compound & symmetry & system & theory & remark & result \\
\hline
cleavage of the Si–C bond in Si(CH$_2$SiH$_3$)$_2$(OH)-CH$_2$SiH$_3$ (model cluster for SiC or SiCO) by aqueous HF$_2$⁻ & - & 3 further explicit waters, etchant at 1 mol/L, associative path & LC-ωPBE-D3(BJ)/SMD//B3LYP-D4 & this method missed its lab check; the change with temperature is unreliable & log10(k$_{Eyring}$/s⁻¹) per bond at 80 °C with 1 mol/L etchant -14.1 \\
amorphous InGaZnO$_4$ with a low mass density of 4.75 g cm⁻³ & - & O atom (bonded to 2 In and 1 Ga; 2.72 Å from the defect) at interstitial H (charge -1; as a hydroxyl; nearest metals Ga at 2.4 Å, Ga at 2.5 Å, Zn at 2.5 Å, Zn at 3.2 Å and In at 3.4 Å) & r2SCAN & not checked against measurements; a learned potential made the glass; metals trap two of the electrons, and in HSE06 such forms are almost never as stable as charge +1; includes a lasting rearrangement of the glass; without the cell's charged background, about 0.2 eV higher per unit of positive charge; with the core hole its sign may differ & O 1s BE shift (initial state only) vs. mean O BE of the defect-free film -0.08 eV; initial-state O 1s core-level shift (CLS) from the same atom's binding energy in the pristine structure 0.12 eV \\
alpha-quartz SiO$_2$ & - & Au$_\text{Si}$, net spin 0 μB at charge -1 and 1 μB at charge -2 & HISS & this method missed its lab check & (-/2-) thermodynamic transition level above the valence band edge 6.77 eV; (-/2-) thermodynamic transition level below the conduction band edge 2.20 eV \\
LaSn & No. 63 & r2SCAN structure, axes c < a < b & r2SCAN+SOC & - & ρ₀λ product along a (constant mean free path approximation) 84.1 ×10⁻¹⁶ Ω m²; ρλ along the b axis at constant λ 37.9 ×10⁻¹⁶ Ω m²; ρ₀λ product along c (constant mean free path approximation) 11.2 ×10⁻¹⁶ Ω m²; ρ×λ figure of merit (constant mean free path, from the isotropic average of the conductivity tensor) 23.5 ×10⁻¹⁶ Ω m² \\
isolated neutral Be–Al diatomic system & - & lowest electronic state found, relative to the separate atoms & scalar-relativistic CCSD(T) & not checked against measurements & potential energy of interaction with the atoms 0.25 Å apart 858.2 eV; potential energy of interaction with the atoms 0.3 Å apart 614.7 eV; potential energy of interaction with the atoms 0.35 Å apart 448.3 eV; potential energy of interaction with the atoms 0.4 Å apart 329.8 eV; potential energy of interaction with the atoms 0.45 Å apart 244.8 eV; potential energy of interaction with the atoms 0.5 Å apart 183.7 eV \\
amorphous Al$_2$O$_3$ bearing 7.2 OH groups per square nanometer & - & B atom (bonded to 3 H, and to O of the surface) of intact adsorbed BH3, coverage 0.90 per nm² & PBEsol ΔSCF on r2SCAN+rVV10 geometries & its lab check passed, but had no case like this; one small patch, and a learned potential made the glass; the surface is metastable, as it has a lower form; a bond of the surface opens & E$_B$(B 1s) (adsorbate-free surface E$_{vac}$ = 0, calibrated to one experimental line) 194.02 eV \\
wurtzite zinc oxide & P6$_{3}$mc & potassium at the zinc position & HSE06 & - & closest potassium–oxygen distance, charge state 0 2.38 Å; K dopant offset from the lattice site at q = 0 0.14 Å; closest potassium–oxygen distance, charge state -1 2.37 Å; K dopant offset from the lattice site at q = -1 0.17 Å \\
bare W(110) slab & - & (cyclopentadienyl)tris(dimethylamido)hafnium adsorbed on a full inhibitor layer of 1,2,4-triazole (bound by triazole → C2H3N3*; 2.7 per nm²), 1.48 nm² cell & transition-state theory on optB88-vdW//r2SCAN+rVV10 & not checked against measurements; with estimated vibrations & Arrhenius parameter E$_a$ of molecular desorption at 250 °C 1.26 eV; log10 of the rate coefficient for molecular desorption in s⁻¹ at 150 °C 4.1; log10 of the rate coefficient for molecular desorption in s⁻¹ at 250 °C 7.0; log10 of the rate coefficient for molecular desorption in s⁻¹ at 350 °C 8.9 \\
the reaction Ru(cymene)(chd)* + O* → Ru(cyclo[C(C(CH3)2)CHCHC(CH3)CHCH])(chd)* + OH* on Ru(10-11) & - & chd: 1,3-cyclohexadiene, cymene: p-cymene & rev-vdW-DF2 & this method puts whole depositions too far uphill & ΔE of reaction with adsorbates at infinite separation -2.49 eV \\
interstitial hydrogen in amorphous indium gallium zinc oxide (In:Ga:Zn = 4:2:3) & - & - & DD-PBE0 & a learned potential made the glass; leaves out levels buried in the valence band & std. dev. over sites of the occupied H KS level, charge -1 0.23 eV \\
gaseous SnMe(OMe)3 & - & name: trimethoxo(methyl)tin & ωB97M-V without VV10//ωB97X-D3(BJ) & - & permanent dipole moment (PDM) 0.14 D \\
adsorbed Mo3 cluster on fully passivated Si(100)-(2×1) with one Si–NH$_2$ and one Si–H bond per dimer and every NH$_2$ on the same side of the dimer row & - & lowest form found, including any reaction with the surface & r2SCAN+rVV10 & this method missed its lab check; may include a change of the surface itself; an atom lies within the surface; includes the cost of raising sunken adatoms to the surface; it reacts with the surface, and a lower structure may well be missing & −E$_{form}$ per atom of the adsorbed cluster, relative to isolated adatoms (positive = stable) 0.76 eV \\
gaseous FeI2(CO)3 & - & name: tricarbonyldiiodoiron & ωB97X-D3(BJ) & a ground state's spin is unsure & r(Fe-I) (center to ligand) 2.523 Å; minimum Fe–C distance between central atom and ligand 1.876 Å; longest Fe–C distance from the central atom to a ligand 2.084 Å; smallest angle subtended at iron by two bonded carbon atoms 95 °; maximum C-Fe-C angle 170 °; C-Fe-I bond angle (min.) 89 ° \\
amorphous In-Ga-Zn-O (In:Ga:Zn = 3:1:2) & - & Ga atom (bonded to 5 O; to 4 O without the defect; 2.45 Å from the defect) at an O vacancy holding two H (charge +2; as one H on metal and a hydroxyl; the missing O was bonded to 2 In and 1 Ga; nearest metals In at 2.1 Å, In at 2.4 Å, Ga at 2.4 Å, Ga at 3.2 Å and Zn at 3.5 Å) & r2SCAN & not checked against measurements; a learned potential made the glass; without the cell's charged background, about 0.2 eV higher per unit of positive charge; with the core hole its sign may differ & Ga 1s BE shift (initial state only) vs. mean Ga BE of the defect-free film -0.04 eV; initial-state Ga 1s core-level shift (CLS) from the same atom's binding energy in the pristine structure 0.15 eV \\
gaseous WCl3(NH2) & - & name: amidotrichlorotungsten & CCSD(T)//ωB97X-D3(BJ) & not checked against measurements & vertical ionization potential 7.67 eV; IP_ad 7.36 eV; vertical electron affinity EA_v 1.11 eV; AEA 2.01 eV; anion VDE 2.75 eV \\
monoclinic P21/c HfO$_2$ & - & clamped to the polar phase's (111) plane at +3% biaxial strain, in its own lowest orientation & r2SCAN+rVV10 & - & mean Born charge of hafnium 5.15 e; mean Born charge of oxygen -2.58 e \\
zinc-blende BP & No. 216 & C$_\text{B}$, charge +1, no free-carrier scattering, 1e20 defects/cm³ & r2SCAN + T-matrix and Boltzmann transport & this method missed its lab check on dopants that give free carriers & κ$_L$ (300 K, boundary MFP 20 nm) 33.5 W/m·K; κ$_L$ (300 K, boundary MFP 100 nm) 101 W/m·K; κ$_L$ (300 K, boundary MFP 1000 nm) 257 W/m·K \\
a-In-Ga-O (cation ratio In:Ga = 1:1) & - & O atom (bonded to 3 In and 1 Ga; 2.97 Å from the defect) at interstitial H (charge -1; as H on metal; nearest metals Ga at 1.6 Å, Ga at 2.0 Å, Ga at 2.8 Å, In at 3.2 Å and In at 3.2 Å) & r2SCAN & such values missed their lab check; a learned potential made the glass; usually not the lowest form at this charge & ¹⁷O quadrupole coupling constant (C_Q) 2.67 MHz; EFG asymmetry parameter η 0.51 \\
gas-phase oxidative addition MoCp(CO)(NO) + H2 → MoH2Cp(CO)(NO) & - & - & transition-state theory with Eckart tunneling on PW6B95-D3(BJ)//ωB97X-D3(BJ) (ωB97X-V for some structures) & the same calculation in ωB97M-V missed its lab check on rates; needs a change of spin, so may be far slower; may be far slower at low pressure; the pair may be trapped as a complex; a path in another spin may be far faster & log10 of the rate constant in cm³ molecule⁻¹ s⁻¹ (100 °C, quintet path, high-pressure limit) -39.5; log10 of the rate constant in cm³ molecule⁻¹ s⁻¹ (200 °C, quintet path, high-pressure limit) -33.4; log10 of the rate constant in cm³ molecule⁻¹ s⁻¹ (300 °C, quintet path, high-pressure limit) -29.4; log10 of the rate constant in cm³ molecule⁻¹ s⁻¹ (400 °C, quintet path, high-pressure limit) -26.5 \\
amorphous Si$_3$N$_4$ with surface densities of 4.3 NH$_2$ and 4.3 NH per nm² & - & full inhibitor layer of benzotriazole (bound by benzotriazole + NH2* → C6H4N3* + NH3), 1.16 nm² cell, 3.4 molecules per nm² & r2SCAN+rVV10 & this method missed its lab check on layers' densities and losses; one patch of a glass that a learned potential made; the slab has a lower form & average reaction energy per molecule -0.29 eV; reaction energy of putting back the most weakly held molecule -0.03 eV \\
Mo(110) (clean surface) & - & C atom (in C3H9Si; bonded to 3 H and Si, and to Mo of the surface; one of 2 alike) of reacted SiMe3Cl (split into C3H9Si (on Mo) and Cl (on Mo)), coverage 0.89 per nm² & RPBE ΔSCF on r2SCAN+rVV10 geometries & its lab check passed, but had no case like this; other products may be lower & BE(C 1s) relative to the Fermi edge with single-line experimental calibration 283.99 eV \\
wurtzite AlN alloyed with Be and Ti at 8.33% and 8.33% of the cation sites, respectively & - & stress-free, one quasi-random Al40Be4Ti4N48 cell & HSE06 & - & √(C$_{33}$^D/ρ) 10.38 km s⁻¹ \\
TiSi2 & Fddd & interstitial P, another low site, P takes a site of Si and pushes that atom out, P next to 5 Si and 5 Ti, host Si displaced off the lattice sites, 0.21 Å from the nearest ideal Si site & r2SCAN & - & shortest P-Si interatomic distance 2.33 Å; shortest P-Ti interatomic distance 2.41 Å \\
an O vacancy with added H near the interface of amorphous Al2O3 on amorphous InGaZn4O7 & - & 1.0 Å into the amorphous InGaZn4O7 from interface 1 & TASK & one site in one model; shallow levels aren't counted; the passivant doesn't stay bonded at the defect; includes a wider rearrangement of the stack; its depth differs with its charge & energetically favored charge state with the Fermi level at the top of the valence band of amorphous InGaZn$_4$O$_7$ 3 e; stable charge state at the CBM of amorphous InGaZn$_4$O$_7$ 1 e \\